Calculated properties

1. HfSiC2(11-20) (#160), 9.8 Å thin film: DFT (LDA) (remark: doubtful: it includes the strain energy of another functional's geometry) surface energy 1.71 J/m²
2. Hf5CN4 (#71): MACE-MPA-0 (machine-learned potential) Hill shear modulus 158.9 GPa, Hill Young's modulus E_H 402.2 GPa, Hill-averaged Poisson ratio 0.266
3. Sn6S3SeTe2 (#2), S_i^0 defect, 24-atom cell, chemical potentials of the pure elements: SevenNet-0 (machine-learned potential) E_form 0.89 eV
4. AlGaIn2N4(11-20) (#156), 6.7 Å thin film: PET-OMat-S (machine-learned potential) surface energy 1.27 J/m²
5. Heusler Ni2MnSb(110) (#225), 6.3 Å thin film: DFT (LDA) net magnetization 1.10 μ_B/atom
6. Rh2Th(10-10) (#194), 16.2 Å thin film: DFT-r2SCAN surface energy 1.63 J/m²
7. InGaPAs (P1), neutral As vacancy (site 3 of 3), 24-atom cell: PBE+D3(BJ) (remark: doubtful) total magnetization of the cell 0.203 μB, maximum spin magnetic moment on a single atom 0.072 μB
8. W, (110)-oriented film, thickness ~13 Å, Ag replacing the outermost W atoms: DFT-PBE density of states N(E) averaged over approximately E_F ± 0.2 eV 0.635 states/eV per atom